Calculated properties

| Crystal | Symmetry | System | Functional | Remark | Result |
|---|---|---|---|---|---|
| amorphous ternary oxide containing indium and zinc in a mole ratio of 1 to 5 | - | O atom (bonded to 2 In and 1 Zn; 3.46 Å from the defect) at interstitial H (charge -1; as a hydroxyl; nearest metals Zn at 2.5 Å, Zn at 2.5 Å, Zn at 2.5 Å, Zn at 2.6 Å and Zn at 3.1 Å) | DFT (r2SCAN) | such values missed their lab check; a learned potential made the glass; it may ionize in a larger cell; metals trap two of the electrons, and in HSE06 such forms are almost never as stable as charge +1 | ¹⁷O quadrupole coupling constant (C_Q) 4.24 MHz; asymmetry ηQ of the quadrupole coupling tensor 0.80 |
| gas-phase abstraction Al(CH3CH(CH3)O)(CH3)2 + O → Al(CH3CH(CH3)O)(CH2)(CH3) + OH | - | - | ωB97M-V//ωB97X-D3(BJ) | this method missed its lab check on activation energies; the saddle lies below the separated products | TS enthalpy relative to isolated reactants (triplet surface, T = 298 K) -104.6 kJ mol⁻¹ |
| CH3CHCH2 adsorbed on Ir(100) | - | - | detailed balance with unit sticking on rev-vdW-DF2 | this method missed its lab check on binding energies | log10 of the rate constant for desorption in s⁻¹ at 200 °C 0.0; log10 of the rate constant for desorption in s⁻¹ at 300 °C 3.0; log10 of the rate constant for desorption in s⁻¹ at 400 °C 5.1 |
| hafnium oxide | Pca21 | Y-Zr pair (Y_{Hf}–Zr_{Hf}), charge 0, spin 1/2, about C1 symmetry, nucleus: Hf with 7 O at 2.03 to 2.25 Å, 2.25 Å from the atom with the most spin | DD-PBE0 on HSE06 geometries | the electron may be partly the host's own | site spin magnetisation (Voronoi-cell integration) -0.005 electrons |